4H-SiC, vanadium substitutional on silicon complexed with a boron substitutional on carbon, 4H polytype, charge -1, spin 1/2, on the quasi-cubic site of C and the quasi-cubic site of Si, about Cs symmetry, nucleus: Si with 4 C at 1.85 to 1.89 Å, 3.1 Å from the atom with the most spin, mean of 2 alike by DD-PBE0 on HSE06 geometries (remark: a mean over unlike nuclei or directions; sensitive to the k-mesh) → Voronoi spin population of the atom 0.009 electrons
ZrF₄ in amorphous form, reaction ZrH* + 3 F* → Zr vacancy + ZrHF3(g) at a top Zr atom (originally bonded to 6 F), 1.39 nm² surface cell by RPBE//r²SCAN+rVV10 (remark: not checked against measurements; one site of one small amorphous model) → E_des(etch product) 1.77 eV
TS for inward diffusion of F at Si-terminated TaSi₂(101̄2), F adlayer at 9.8 atoms nm⁻², 10 per cell, its weakest-bound atom between the most stable site no deeper than 2.15 Å and the most stable site 2.15–4.3 Å deep, other adatoms left on the surface by rev-vdW-DF2 (remark: the layer reconstructs the surface, and other reconstructions may be lower; the saddle leads to a state with a displaced host atom) → largest F-induced displacement of a host atom (all F atoms in the cell combined) 2.00 angstrom, substrate deformation energy per supercell caused by all its F atoms 5.79 eV
an extra N atom in amorphous Ta50N32O18, mean over cells, without zero-point energy by RPBE on rescaled r²SCAN geometries (remark: not checked against measurements; a site's energy may be too low, if the glass itself settled; a most stable site has a host atom moved to another place, and a lower one may have been missed; a cell of the glass isn't fully settled; the settled glass's own saddles weren't calculated, which makes the barrier unsure; an unconverged hop may be higher; exchange with the host's own atoms wasn't searched, and may be easier; for H in metallic glasses such barriers are mostly above the measured ones; a learned potential made the glass) → activation energy for diffusion 2.46 eV
adsorbate-free rutile-type SnO₂(110), ordered monolayer of the phosphonic acid C6H6F9O3P (R-PO(OH)2 → RPO3H* + H*, R = 1H,1H,2H,2H-perfluorohexyl, H* on a surface anion), surface density 2.33 molecules per nm², 1 in each cell by rev-vdW-DF2 (remark: this kind of calculation missed its lab check; sensitive to the slab's thickness; protons moved, so the layer isn't quite the equation's product) → height of the monolayer's topmost atom above that of the uncoated surface, excluding hydrogen atoms 6.6 angstrom
Ni(CH2CHCH2)Cp adsorbed on Al-terminated Ni2Al3(10-11) by optB88-vdW//rev-vdW-DF2 (remark: the same calculation in rev-vdW-DF2 missed its lab check) → E_f vs. gas-phase Ni(CH2CHCH2)Cp -1.27 eV, formation energy referenced to solid Ni and gas-phase CH₄ and H₂ 8.53 eV
CH₃CCH₂N(CH₃)CH₃(ads) on NiAl(100) with Al termination by r²SCAN+rVV10//rev-vdW-DF2 (remark: the same calculation in rev-vdW-DF2 missed its lab check) → formation energy referenced to gas-phase CH₄, NH₃ and H₂ 3.28 eV
VSi₂ (P6₂22), Nᵢ defect, P_NH₃ = P_H₂ = 1 bar, solid solution only, compounds not considered by r2SCAN meta-GGA (remark: not checked against measurements) → log₁₀ c_eq (dissolved N atoms per host atom, T = 100 °C) -31.9, log₁₀ c_eq (dissolved N atoms per host atom, T = 400 °C) -17.3, log₁₀ c_eq (dissolved N atoms per host atom, T = 800 °C) -10.3